| Compound | Space group | Method | Remark | Energy of mixing from Mg2Pt5P2 and Mg2Pt5As2 in the P4/mmm structure [meV/atom] |
|---|---|---|---|---|
| Pt₅Mg₂AsP | P4mm | DFT (r2SCAN) | doubtful: the cell and its end members may not have kept one structure | 3.66 |